compound  space group  system  theory  work function Φ [eV]
palladium telluride Pd$_5$Te  C2/m, no. 12  (010)-oriented surface, 11.9 Å film  r2SCAN+SOC  4.48